A Ca-on-Ni substitution in gamma-Ni₂SiO₄ (1 out of 16) was studied in BEEF-vdW, where its computed width of the largest electronic gap close to EF equals 1.031 eV and its computed HOMO-LUMO energy gap ΔEHL equals 1.031 eV.
orthorhombic K₂H₂AlOF₅ (space group Cmcm, no. 63) was studied in evGW0@r2SCAN, where its computed width of the largest electronic gap close to EF equals 10.69 eV and its computed HOMO-LUMO energy gap ΔEHL equals 10.69 eV.
Fe substituting for Si in SiO2 (space group I-42d) (25% Fe) was studied in HSE06 (remark: doubtful: the cells may differ in a second way, such as a distortion that only some of them made, so their differences needn't come from the stated change), where its computed width of the largest electronic gap close to EF equals 2.552 eV, its computed HOMO-LUMO energy gap ΔEHL equals 1.152 eV and its maximum site-projected spin moment equals 3.553 μB. In experiments on undoped SiO2 (phase not stated), the band gap is 9.0 eV (indirect).
A S-on-O substitution (next to 2 Ge and 1 Si) in orthorhombic GeSiO₄ (space group Cmmm, no. 65) (1 out of 32) was studied in HSE06, where its computed width of the largest electronic gap close to EF equals 4.240 eV and its computed HOMO-LUMO energy gap ΔEHL equals 4.240 eV.
Within HSE06, N substituting for O (site 3 of 4) in ZnO (space group R3m) (6.25% N) is found to have a computed width of the largest electronic gap close to EF of 1.895 eV and a computed HOMO-LUMO energy gap ΔEHL of 0.000 eV. As measured, undoped ZnO (P63mc) has a band gap of 3.2 eV (300 K).
Within evGW0@r2SCAN, a neutral N vacancy (site 1 of 2) in monoclinic B₅N₂PAs₂ (space group Cm, no. 8) (simulation box of 30 atoms) is found to have a computed width of the largest electronic gap close to EF of 0.550 eV and a computed HOMO-LUMO energy gap ΔEHL of 0.494 eV.
A Zn-on-Nb substitution in cation-ordered rock salt Li₃NbO₄ (1 out of 4) was studied in RS-DDH, where its computed width of the largest electronic gap close to EF equals 3.111 eV, its computed HOMO-LUMO energy gap ΔEHL equals 0.000 eV, its cell spin magnetic moment equals 3 μB and its maximum site-projected spin moment equals 0.635 μB.
Within r2SCAN, YScIn2N4 (space group C2/m) is found to have a computed width of the largest electronic gap close to EF of 1.507 eV and a computed HOMO-LUMO energy gap ΔEHL of 1.507 eV.